{"compound": "N on Si's site near the interface of Al2O3 on Si(001)", "system": "3.5 Å into the Si from interface 1, the upper (001) face of Si against Al2O3", "method": "r²SCAN", "remark": "one site in one model; the same calculation in HSE06 missed its lab check", "transition level above valence band of Si (0/-1) [eV]": 0.62}
{"compound": "methylated amorphous SiO2 (a model of SiOCH), with 2.8 Si-CH3 and 1.4 OH per nm²", "system": "reaction Si(OH)(OtBu)3 → C12H27O4Si* + H* (by O-H scission, opening one of the surface's Si-O bonds; Si(OH)(OtBu)3 = tris(tert-butoxy)(hydroxy)silane), 1.45 nm² cell", "method": "r2SCAN+rVV10", "remark": "this method missed its lab check on barriers; a lower path may exist; one patch of a glass that a learned potential made; the slab may have a lower form", "activation barrier (from the adsorbed state) [eV]": 1.50, "transition-state energy (relative to the separated reactants) [eV]": 0.41}
{"compound": "InGaZnO₄ (indium gallium zinc oxide)", "space_group": "No. 10", "system": "nitrogen incorporated on the oxygen sublattice, Ga and Zn ordered in rows, charge +1, spin 1, on the O site with 2 Ga and 2 Zn at a mean 1.99 Å, about Cs symmetry, nucleus: In with 6 O at 2.14 to 2.21 Å, 4.59 Å from the atom with the most spin, mean of 2 alike", "method": "r2SCAN on HSE06 geometries", "remark": "this charge is never the stable one", "quadrupole coupling eQVzz/h of ¹¹⁵In [MHz]": 137, "net spin on the atom (in its Voronoi cell) [electrons]": 0.000}
{"compound": "clean Mo(110) surface", "system": "TaCl5 adsorbed, 1.12 nm² cell, gas at 10 Pa", "method": "transition-state theory on rev-vdW-DF2//r2SCAN+rVV10", "remark": "this method missed its lab check on desorption", "log10 of the equilibrium fractional coverage by the intact molecule, ignoring reactions (250 °C)": 0.0}
{"compound": "clean Ru(0001) surface", "system": "reaction HfCpCl3 → Hf(C5H5)Cl2* + Cl* (HfCpCl3 = trichloro(cyclopentadienyl)hafnium) at a full inhibitor layer of acetic acid (bound by AcOH → C2H3O2* + ½ H2; 7.6 per nm²), less one molecule per cell,, 1.57 nm² cell", "method": "rev-vdW-DF2//r2SCAN+rVV10", "remark": "not checked against measurements; from a constrained structure, not a true saddle; the inhibitors move aside, over an unknown barrier", "transition-state energy (relative to the separated reactants) [eV]": 2.79, "activation barrier (from the adsorbed state) [eV]": 3.12, "shift of the transition-state energy by the inhibitor (inhibited less uninhibited surface, each at its best site) [eV]": 5.17}
{"compound": "Cl-Si(100)(2×1) with one Si-Cl bond on each dimer atom", "system": "recoil ejection of Cl from the surface, kick along the outward normal to the Cl atom, which has 1 Cl-Si bond to the surface and is outermost, 1.18 nm² cell at 0 K, one trajectory after a recoil of 5.107 eV", "method": "r2SCAN molecular dynamics", "gain in potential energy (at 10.14 fs) [eV]": 0.96, "gain in potential energy (at 22.52 fs) [eV]": 2.16, "gain in potential energy (at 38.04 fs) [eV]": 3.20, "gain in potential energy (at 58.66 fs) [eV]": 4.00, "gain in potential energy (at 82.51 fs) [eV]": 4.24}
{"compound": "AlH2(Me-amd) adsorbed on Al/Ir-terminated IrAl(110)", "system": "Me-amd: N,N'-dimethylacetamidinate", "method": "r2SCAN+rVV10//rev-vdW-DF2", "remark": "the same calculation in rev-vdW-DF2 missed its lab check on binding energies; a bond is so stretched that an adsorbate may be little more than its pieces", "harmonic free energy of adsorption at 10 Pa (200 °C) [eV]": -3.16, "harmonic free energy of adsorption at 10 Pa (300 °C) [eV]": -2.89, "harmonic free energy of adsorption at 10 Pa (400 °C) [eV]": -2.62}
{"compound": "amorphous In-Ga-Zn oxide (In:Ga:Zn = 1:3:6)", "system": "Zn atom (bonded to 4 O; 3.84 Å from the defect) (the higher in coupling of 2 such) at an O vacancy holding one H (charge -1; as H on metal; the missing O was bonded to 2 Ga and 1 Zn; nearest metals Ga at 1.8 Å, Zn at 2.0 Å, Ga at 2.4 Å, Zn at 2.5 Å and Zn at 3.1 Å)", "method": "r²SCAN", "remark": "such values missed their lab check; a learned potential made the glass; it may ionize in a larger cell; metals trap two of the electrons, and in HSE06 such forms are almost never as stable as charge +1; the sign means little, as η is near 1", "quadrupole coupling C_Q of ⁶⁷Zn [MHz]": 18.3, "field-gradient asymmetry η": 0.98}
{"compound": "amorphous 3:2:1 indium-gallium-zinc oxide", "system": "O atom (bonded to 2 In and 1 Ga; 3.28 Å from the defect) at an O vacancy (charge +2; the missing O was bonded to 4 In; nearest metals In at 2.4 Å, In at 2.6 Å, In at 2.6 Å, In at 2.7 Å and Ga at 3.8 Å)", "method": "r²SCAN", "remark": "not checked against measurements; a learned potential made the glass; without the cell's charged background, about 0.2 eV higher per unit of positive charge; with the core hole its sign may differ", "initial-state O 1s binding-energy shift (relative to its element's mean in the defect-free film) [eV]": 0.39, "initial-state O 1s binding-energy shift (relative to the same atom without the defect) [eV]": 0.26}
{"compound": "dissociation of adsorbed CH₃CH(CH₂)NCHCNC(CH₂)CH₃ into adsorbed CH₃CH(CH₂)NCHCNC(CH₂)CH₂ and an adsorbed H atom on Ni-terminated δ-Ni₂Si(100) (axes b < a < c)", "method": "harmonic transition-state theory on RPBE//rev-vdW-DF2", "log10 of the forward rate constant in s⁻¹ (200 °C)": 3.8, "log10 of the forward rate constant in s⁻¹ (300 °C)": 5.3, "log10 of the forward rate constant in s⁻¹ (400 °C)": 6.4, "log10 of the backward rate constant in s⁻¹ (300 °C, per site at unit coverages)": 8.0}
{"compound": "amorphous Al2O3 with 7.2 OH per nm²", "system": "MoOCl4 adsorbed on a full inhibitor layer of (dimethylamino)trimethylsilane (bound by SiMe3(NMe2) + H* → SiC3H9* + C2H7N; 2.7 per nm²), less one molecule per cell,, 1.11 nm² cell", "method": "transition-state theory on optB88-vdW//r2SCAN+rVV10", "remark": "not checked against measurements; one patch of a glass that a learned potential made; the slab has a lower form; with estimated vibrations", "Arrhenius activation energy of molecular desorption (400 °C) [eV]": 0.87, "log10 of the rate constant of molecular desorption in s⁻¹ (250 °C)": 8.1, "log10 of the rate constant of molecular desorption in s⁻¹ (400 °C)": 10.0, "log10 of the rate constant of molecular desorption in s⁻¹ (550 °C)": 11.2}
{"compound": "gas-phase reactant complex for MoO₂Br₂ + Si(OH)₂(OSiH₃)₂ → MoO(OSi(OH)(OSiH₃)₂)(OH)Br₂", "system": "singlet; second reactant: a molecular model of a geminal silanol; surface modeled: silica", "method": "ωB97X-D3(BJ)", "entropy at 298 K and 1 bar relative to the separated reactants [J/(mol K)]": -196.1, "Mo-O distance (additional bond between the two reactants) [Å]": 2.44, "Mo-O Mayer bond order (additional bond between the two reactants)": 0.22, "total Hirshfeld charge on the first reactant's atoms [e]": -0.04}
{"compound": "reaction of the HF₂⁻ anion with GeCl₂(OH)–OGeH₃ (model compound for GeO₂) that cleaves the Ge–O linkage in water", "system": "3 further explicit waters, etchant at 1 mol/L, a second alternative to the lowest path found, associative path", "method": "LC-ωPBE-D3(BJ)/SMD//B3LYP-D4", "remark": "this method missed its lab check", "Gibbs energy barrier at 25 °C (largest rise from the reactants or any minimum reached first) [kJ/mol]": 41.2}
{"compound": "rutile tin(IV) oxide", "system": "tungsten incorporated on the tin sublattice, charge +2, no free-carrier scattering, averaged over directions", "method": "PBEsol (partly with r2SCAN force constants) + T-matrix and Boltzmann transport", "remark": "the same calculation in r2SCAN missed its lab check on dopants that give free carriers; the defect's scattering is probably a little low; the change in the bonds probably reaches beyond the atoms calculated", "threshold defect concentration (lowering the lattice thermal conductivity at 300 K by 10%) [cm⁻³]": 2.1e+19, "threshold defect concentration (lowering the lattice thermal conductivity at 300 K by 50%) [cm⁻³]": 3.1e+20}
{"compound": "amorphous 1:1:2 indium-gallium-zinc oxide", "system": "10 non-hydroxyl O atoms (those within 4 Å of the defect) at interstitial H (charge +1; as a hydroxyl; nearest metals Zn at 2.2 Å, Zn at 2.5 Å, In at 2.6 Å, In at 2.8 Å and In at 2.8 Å)", "method": "r²SCAN", "remark": "not checked against measurements; a learned potential made the glass; without the cell's charged background, about 0.2 eV higher per unit of positive charge", "mean initial-state O 1s binding-energy shift (relative to the same atoms without the defect) [eV]": 0.22}
{"compound": "TaCl₃(ads) → TaCl₂(ads) + Cl(ads) on Si-terminated TaSi₂(101̄2)", "method": "optB88-vdW//rev-vdW-DF2", "remark": "the same calculation in rev-vdW-DF2 missed its lab check; the surface itself rearranges; the saddle is mainly another motion than the bond's breaking", "activation barrier from the adsorbed reactant [eV]": 0.43}